Computed values

Within r²SCAN+rVV10, Tl3Ce3FeSe8 [R-3m] is found to have a partial DOS of Tl 6s states at EF per eV and Tl atom of 0.003, a partial DOS of Tl 6p states at EF per eV and Tl atom of 0.005, a partial DOS of Ce 5d states at EF per eV and Ce atom of 0.009, a partial DOS of Ce 4f states at EF per eV and Ce atom of 4.63, a partial DOS of Fe 3d states at EF per eV and Fe atom of 0.005 and a partial DOS of Se 4p states at EF per eV and Se atom of 0.006.